DFT results

## Ba3Ti2S7(110) [I4/mmm], top layer half a plane of S, then Ba3Ti2S3, from the bulk band edges
HSE06 results
EA: 5.3 eV

## double perovskite NaBa2ReO6(100), top layer O, then 2 Ba, from the bulk band edges
HSE06 results
EA: 2.4 eV

## ordered ZnTe0.5Se0.5(112) [P-4m2], top layer Zn2TeSe, then Zn2TeSe, from the bulk band edges
r2SCAN+rVV10 results
EA: 4.1 eV

## C10H8CoN2S2 [C2/c], (110) surface, ending in H over H, C, C, H, CoN, N, CH, C, S and C2S, from the bulk band edges
r2SCAN+rVV10 results
EA: 3.2 eV

## LiAlSiO4·H2O(100) [Pna21], top layer O, then H2O, from the bulk band edges
HSE06 results
EA: 1.5 eV

## β-GeSe2(011), top layer 2 Se, then Se, Se, Ge and 2 Ge, from the bulk band edges
r2SCAN+rVV10 results
EA: 4.1 eV

## hexagonal Gd2O3(01-11) [P-3m1], top layer O, then Gd, from the bulk band edges
r2SCAN results
EA: 1.2 eV
experiment: Gd2O3 (Ia-3): electron affinity = 2.5 eV

## CsV(SO4)2(0001) [P-3], top layer half a plane of Cs, then O, from the bulk band edges
HSE06 results
EA: 1.9 eV

## LaFeN2(10-10) [P3121], top layer N, then LaFe, from the bulk band edges
r2SCAN results
EA: 2.5 eV

## C7H6CuMo2N4O7 [P-1], (102) surface, ending in O (out of OH) over O, O, H (out of OH) and MoC3OH3, from the bulk band edges
r2SCAN+rVV10 results
EA: 5.0 eV

## Rb4Fe2O5(10-1) [C2/c], top layer Rb, then half a plane of O and Rb2Fe2O3, from the bulk band edges
r2SCAN+U results
EA: 0.5 eV

## BaNi3V2O8(OH)2(01-15) [R-3m], top layer half a plane of Ni, then 2 O and O, from the bulk band edges
HSE06 results
EA: 2.8 eV

## MnSnVF6 [P-31c], (10-10) surface, ending in Mn (out of MnV) over half a plane of F, half a plane of F, V (out of MnV) and Sn2F4, from the bulk band edges
HSE06 results
EA: 2.1 eV

## YAP (YAlO3), (100) surface plane, top layer 2 O, then Y, from the bulk band edges
HSE06 results
EA: 0.4 eV

## YScO3(100) [Pnma], top layer 2 O, then YO, from the bulk band edges
HSE06 results
EA: 0.7 eV

## Sb2AsSe2(20-1) [C2/m], top layer Sb, then SbAsSe, from the bulk band edges
r2SCAN+rVV10 results
EA: 4.2 eV